| crystal | symmetry | system | method | remark | result |
|---|---|---|---|---|---|
| Ge3 Ta2 Zr3 | P6₃/mcm | Va(Ta)×, 32-atom simulation cell | r2SCAN+D3(BJ)-ATM+SOC | - | density of states within about 0.4 eV of the Fermi level 0.496 states/eV per atom |
| Mg2Au4AgAl | R-3m | neutral Mg vacancy, 32-atom cell | DFT-PBEsol | - | density of states within about 0.4 eV of the Fermi level 0.255 states/eV per atom |
| U2CoPtSn | Pmc21 | - | r2SCAN+SOC | doubtful | density of states within about 0.4 eV of the Fermi level 1.310 states/eV per atom; largest spin moment on one atom 1.964 μB; largest orbital moment on one atom, in size 1.106 μB |
| Ba2TiMoO6 | I4/mmm | neutral B interstitial, 30-atom cell | DFT-HSE06 | - | density of states within about 0.4 eV of the Fermi level 0.339 states/eV per atom |
| AlGa3AsSb3 | Cm | - | DFT-PBEsol | - | density of states within about 0.4 eV of the Fermi level 0.057 states/eV per atom |
| Cr3 Ga2 Mn1 | Amm2 | - | DFT-r2SCAN | - | density of states within about 0.4 eV of the Fermi level 0.705 states/eV per atom; energy of mixing from Mn2Ga and Cr2Ga in the I4/mmm structure -12.94 meV/atom |
| C2 In1 Mg1 Ti4 | P6̄m2 | - | DFT-HSE06 | - | density of states within about 0.4 eV of the Fermi level 0.372 states/eV per atom |
| MgTiPdIn | P4mm | Cd substituting for In, 1 in 8 | optPBE-vdW | - | density of states within about 0.4 eV of the Fermi level 0.827 states/eV per atom |